Calculated properties

compound  space group  expt.  theory  energy of formation [eV per atom]
triclinic Li$_{4}$Sr$_{4}$Ga$_{3}$AlN$_{8}$  P$\bar{1}$  -  r2SCAN  -0.81
paracelsian (BaAl$_{2}$Si$_{2}$O$_{8}$)  -  BaAl2Si2O8 (phase not stated): formation enthalpy -4222.1 kJ/mol, or -3.3661 eV/atom (298 K)  r2SCAN  -3.28
SrCaY2F10  I4/mmm, tetragonal  -  r2SCAN+rVV10  -4.38
C15 ScAl$_{2}$  Fd$\bar{3}$m  formation enthalpy -141.6 kJ/mol, or -0.4892 eV/atom (reaction calorimetry)  r2SCAN  -0.53
tetragonal InTaF$_{8}$  P4/m  -  r2SCAN+rVV10  -3.03
hexagonal Mo$_{3}$Ir$_{3}$Pt  P6$_{3}$/m  -  r2SCAN+rVV10  -0.27
tetragonal Sc$_{2}$HfTiIr$_{4}$  P4/mmm  -  r2SCAN  -1.04
monoclinic NaLiCdGeS$_{4}$  Pc  -  HSE06+D3  -0.94
BiAl(BO3)2  R-3, rhombohedral  -  r2SCAN+rVV10  -2.54
hexagonal Rh$_{3}$SnGe$_{2}$  P6/mmm  -  LDA  -0.49
Sc2NiGe6  Cmce  -  BEEF-vdW  -0.41
tetragonal Ti$_{4}$NiAg$_{2}$  I4/mmm  -  r2SCAN  -0.15
La12AgTa3O28  P2/m  -  r2SCANh  -3.36
rhombohedral LiCaMg$_{3}$N$_{3}$  R3m  -  r2SCAN+rVV10  -0.94
monoclinic SrSi$_{4}$O$_{9}$  C2/m  -  r2SCAN  -3.07
tetragonal Mn$_{2}$Ir$_{3}$Au$_{2}$  I4/mmm  -  r2SCAN  -0.23